Q: What does DFT (PBEsol) give for trigonal RbHgScF6 (#149) (+1.2% [11-20] uniaxial strain)?
A: The static dielectric constant is 8.0.

Q: What does DFT (PBEsol) give for Na3In2GaO6 (P-31m) (+2% uniaxial strain along [0001])?
A: The static dielectric constant is 13.5.

Q: What does DFT (PBEsol) give for orthorhombic SrCaBeP2 (#36) (remark: doubtful)?
A: The static dielectric constant is 16.3.

Q: What does DFT (r2SCAN) give for monoclinic AlTaO4 (#15) (remark: doubtful)?
A: The static dielectric constant is 20.6.

Q: What does DFT (r2SCAN) give for scheelite-type CaMoO4 (#88) (+2% [001] uniaxial strain)?
A: The static dielectric constant is 10.9.
Experimentally, unstrained CaMoO4 (I41/a) has a static permittivity of 9.5 (ceramic, microwave frequency, sintered with Y2O3-Li2O aid).

Q: What does DFT (r2SCAN) give for Al5PAsSb3 (Imm2) (at 2 GPa) (remark: doubtful)?
A: The static dielectric constant is 10.9.

Q: What does DFT (r2SCAN) give for BiAsO4 (I41/a) (-0.5% biaxial strain in the (110) plane)?
A: The static dielectric constant is 31.8.

Task: estimate the DFT (PBEsol) result for orthorhombic Ca4NBiTe (#63) (remark: doubtful).
Answer: static dielectric constant 20.1